First-principles data

DFT (r2SCAN) predicts that lead zirconate (R-3c, No. 167) has a density of 8.13 g/cm³. Experimentally, PbZrO3 (Pbam) has a density of 8.3 g/cm³.
r2SCAN+rVV10 shifted to the HSE06 gap gives Na4Cd3Se5 (Pnma) a refractive index at long wavelengths of 2.32, an electronic permittivity of 5.37, a refractive index at 589 nm of 2.60, a birefringence at long wavelengths of 0.020, a birefringence at 589 nm of 0.034 and an onset of direct absorption at 1 per μm of 2.07 eV.
DFT (r2SCAN) gives the 237Np Mössbauer spectrum of K3Np2O5F2 (Cmcm) a mean isomer shift against NpAl2 of -23 mm/s.
r2SCAN+rVV10 gives KLiZnCl4 (P21/m) a hole mass (along b) of 0.79 m_e and a hole mass (at 3° from a) of 39 m_e.
DFT (r2SCAN) gives La2HfO5 (Cmcm, No. 63) a bulk over shear modulus of 5.34, a longitudinal sound speed of 5.05 km/s, a transverse sound speed of 1.95 km/s, a mean sound speed of 2.21 km/s, a Debye temperature of 254 K and a minimum lattice thermal conductivity of 0.74 W/(m K).
hybrid DFT (HSE06) gives C6H8CdN10O2 (Fdd2, No. 43) a computed band gap of 5.67 eV.
r2SCAN+rVV10 gives KMnVTe3 (P2_1/m, No. 11) a mean electron effective mass of 13.00 electron masses.
r2SCAN+U predicts that Cs2AgPuBr6 (C2/m, No. 12) has a magnetisation of 0.16 T.
DFT (r2SCAN) gives NbV2WMo5 (Cmc2_1, No. 36) a volume of 15.3 Å³ per atom.
DFT (r2SCAN) predicts that Ba2AgGa2 (C2/m) has a field gradient Vzz (Ag) of 14.1 ×10²¹ V/m² and a field gradient's asymmetry (Ag) of 0.43.
DFT (r2SCAN) gives Hf4AuAlC2 (P-6m2, No. 187) a states at the Fermi level per eV per atom of its element (Hf 5d) of 0.81, a states at the Fermi level per eV per atom of its element (Au 5d) of 0.13, a states at the Fermi level per eV per atom of its element (Al 3p) of 0.23 and a states at the Fermi level per eV per atom of its element (C 2p) of 0.14.
r2SCAN+rVV10 predicts that zinc-blende manganese telluride has an energy above hull of 29 meV/atom, a cohesive energy of 3.52 eV/atom, a density of 4.91 g/cm³ and a formation energy with spin-orbit coupling of -0.529 eV/atom. In the lab, MnTe (P63/mmc) shows a cohesive energy of 585 kJ/mol, or 3.03 eV per atom (heats of formation) and a formation enthalpy of -108.7 kJ/mol (298 K). In the lab, MnTe (hexagonal, P63/mmc) shows a density of 6 g/cm³ (298 K).